Simulation summary

monoclinic HfVMnSi2 [C2/m] / r2SCAN / bulk modulus 154 GPa
trigonal HfNb2C3 [P-3m1] / HSE06 (remark: doubtful: it includes the strain energy of another functional's geometry) / energy of formation -0.8 eV per atom
La2PdIn2 [C2/m], (010) surface, 6.0 Å film / PBEsol / surface energy 1.0 J/m²
CoNi6Sb [P4/mmm], neutral Ni vacancy (next to 8 Ni and 4 Sb), 32-atom cell, from the pure elements / PBEsol / defect formation energy 0.4 eV
orthorhombic Nb8Al [Fmmm], Zr dopant on a Nb site (ZrNb) (next to 2 Al and 12 Nb), 3.12% Zr-doped / r2SCAN / density of states within about 0.4 eV of the Fermi level 1.036 states/eV per atom
hexagonal TiNbWN3 [P-6] / r2SCAN+SOC / density of states within about 0.4 eV of the Fermi level 0.069 states/eV per atom
LuHOSe [P21/m] / PBEsol / computed smallest direct gap 2.617 eV
ScAu8Ag2 [C2/m], (100) surface, 21.4 Å film / HSE06 (remark: doubtful: it includes the strain energy of another functional's geometry) / surface energy 1.0 J/m²
trigonal Pt2Al3 [P-3m1], neutral Pt vacancy (VPt), 45-atom supercell, Pt-rich conditions / r2SCAN / defect formation energy 3.4 eV
antifluorite Mg2Ge [Fm-3m], Co dopant on a Mg site (CoMg), substitution level 1/32 / PBEsol / substitution energy 2.0 eV
KFeSe2 [C2/c], Mn substituting for Fe, 1 in 8 / PBEsol (remark: doubtful: the moment doesn't fit the electron count, so bands are partly filled on this k-mesh) / net spin moment of the cell 0.820 μB / largest spin moment on one atom 2.750 μB
rhombohedral Ga3Al2PSb4 [R3m], (11-20) surface plane, 6.4 Å thick film / PBEsol / density of states within about 0.2 eV of the Fermi level 0.107 states/eV per atom
BeCd3S2Te2 [R3m], (11-20) surface, 4.2 Å film / HSE06 / computed band gap 3.2 eV
triclinic Ba2Ag2Se3 [P-1], Pb dopant on an Ag site (PbAg) (site 2 of 2), substitution level 1/8 / r2SCAN / net spin moment of the cell 1 μB / largest spin moment on one atom 0.231 μB
TiSn2S6 [P-31m], Sb substituting for Sn, 16.7% Sb / rev-vdW-DF2 / density of states within about 0.4 eV of the Fermi level 0.258 states/eV per atom
trigonal SrRhO6At [P312] / PBEsol / volume 15 Å³ per atom
Y2Cu2Ga [C2/c], (100) surface, 9.1 Å film / optPBE-vdW (remark: doubtful: it includes the strain energy of another functional's geometry) / surface energy 1.2 J/m²
hexagonal Hf2PdAl3 [P63/mmc], Sn dopant on an Al site (SnAl), substitution level 1/18 / rMS-RPBEl (remark: doubtful: it includes the strain energy of another functional's geometry) / substitution energy 0.5 eV
cubic BaAgSn [P213] / PBEsol / density of states within about 0.4 eV of the Fermi level 0.572 states/eV per atom / shear modulus (Hill average) 9.70 GPa / Young's modulus (Hill average) 27.01 GPa / elastic constant C11 48.57 GPa / elastic constant C12 38.06 GPa / elastic constant C44 14.62 GPa
CsRbCd2SbAs [Imm2] / r2SCAN / energy of formation -0.5 eV per atom
Pd3Au7 [C2/m] / EAM (force field) / shear modulus (Hill average) 34.18 GPa / Young's modulus (Hill average) 96.24 GPa / Poisson's ratio (Hill average) 0.408
Ti3Ir2Pt, (101) film, thickness ≈ 11 Å, indexed as {301} in the underlying tetragonal cell, Rh substituted for the outermost Ir / PBEsol / density of states within about 0.2 eV of the Fermi level 1.018 states/eV per atom
Sc2Pd2Ga [Immm], (100) surface, 8.5 Å film / SevenNet-0 (machine-learned potential) / surface energy 1.1 J/m²
monoclinic In3GaS4Te2 [Cm], neutral antisite Te on the S sublattice (TeS) (site 2 of 4), 30-site supercell, all Δμ = 0 relative to the elemental phases / AM05 (remark: doubtful: it includes the strain energy of another functional's geometry) / defect formation energy 0.5 eV
tetragonal MgGa2Te4 [I-42m], (101) surface plane, 5.4 Å thick film / PBEsol / electron affinity 4.3 eV
orthorhombic Ta5Co [Cmmm] / PBEsol / elastic Debye temperature 267.3 K
Ca4MgTe5 [R-3m] / HSEsol / computed band gap 2.3 eV
trigonal GaAl5 [P-3m1], In dopant on a Ga site (InGa), substitution level 1/4 / r2SCAN / density of states within about 0.4 eV of the Fermi level 0.385 states/eV per atom
trigonal ordered ZrSe0.5Te1.5 [P-3m1] / LDA (remark: doubtful: it includes the strain energy of another functional's geometry) / energy of formation -1.0 eV per atom
Ca6ZrSe8 [Fm-3m], neutral Ca interstitial, 30-atom cell / HSE06 / computed gap between filled and empty levels 0.000 eV
tetragonal Cd2SPo [I-42d] / r2SCAN / energy of formation -0.5 eV per atom
tetragonal LaPtAlSi2 [I4mm], (100) surface plane, 8.7 Å thick film / r2SCAN+SOC / density of states within about 0.2 eV of the Fermi level 0.404 states/eV per atom